DFT results

## anatase (titanium(IV) oxide), Y–Y defect pair (Y_Ti–Y_Ti), spin-1/2 center with charge -1 and roughly C1 symmetry
DD-PBE0 on HSE06 geometries results
net spin on all the O atoms: 1.04 electrons
net spin on all the Ti atoms: -0.04 electrons
net spin on all the Y atoms: 0.00 electrons

## c-elemental silicon, Se–O defect pair (Se_Si–O_i), +1 charge state, S = 1/2, symmetry close to Cs
r2SCAN on HSE06 geometries results
remark: probably depends on the cell's size
net spin on all the O atoms: 0.01 electrons
net spin on all the Se atoms: 0.02 electrons
net spin on all the Si atoms: 0.97 electrons

## α-quartz silicon(IV) oxide (P3221), Zr–Zr defect pair (Zr_Si–Zr_Si), spin-1/2 center with charge +1 and roughly C1 symmetry
HSE06 results
net spin on all the O atoms: 1.02 electrons
net spin on all the Si atoms: 0.00 electrons
net spin on all the Zr atoms: -0.03 electrons

## antiferrodistortive strontium titanium trioxide, vanadium incorporated on the Ti sublattice, charge state -1, total spin 1, approximate point group C1
DD-PBE0 on HSE06 geometries results
remark: some of the distortion may be the host's own
net spin on all the O atoms: 0.10 electrons
net spin on all the Sr atoms: 0.01 electrons
net spin on all the Ti atoms: 0.20 electrons
net spin on all the V atoms: 1.69 electrons

## m-zirconium(IV) oxide, W incorporated on the Zr sublattice, spin-3/2 center with charge -1 and roughly C1 symmetry
r2SCAN on HSE06 geometries results
net spin on all the O atoms: 0.63 electrons
net spin on all the W atoms: 2.16 electrons
net spin on all the Zr atoms: 0.21 electrons

## rutile tin(IV) oxide (P42/mnm), Os incorporated on the Sn sublattice, charge +1, spin 3/2, about D2h symmetry
HSE06 results
net spin on all the O atoms: 0.82 electrons
net spin on all the Os atoms: 2.12 electrons
net spin on all the Sn atoms: 0.06 electrons